First-principles data

| Crystal | Space group | System | Theory | Result |
|---|---|---|---|---|
| TiMoReS₆ | Cm, No. 8 | two-dimensional crystal, 1 layer | r2SCAN+rVV10 | work function 5.59 eV |
| plumboselite (Pb₃SeO₅) | - | two-dimensional crystal, 2 layers | HISS | theoretical band gap 4.23 eV |
| InBiSe2 | R-3m | (10-10) surface, 8.5 Å film | r2SCAN | surface energy 0.33 J/m2 |
| Sr2Te3Se3 | Cm | - | HSE06 | theoretical band gap 1.63 eV |
| FePt3 | I4/mmm | neutral Fe vacancy, 32-atom cell | r2SCAN | mean outward shift of the defect site's first shell of neighbours -0.013 Å; largest shift of a host atom 0.023 Å |
| Sr₄SnPbS₆ | C2, No. 5 | - | r2SCAN | mean distance from Sn to its 6 nearest neighbours 2.978 Å; mean distance from Pb to its 6 nearest neighbours 3.026 Å |
| Cu2HgSiSe4 | Pmn21 | - | HSE06 | theoretical widest gap near the Fermi level 1.083 eV; theoretical gap between filled and empty levels 1.083 eV |
| IrPt | R3̄m, No. 166 | (101̄1) slab, 4.7 Å film | r2SCAN | surface energy 2.22 J/m2 |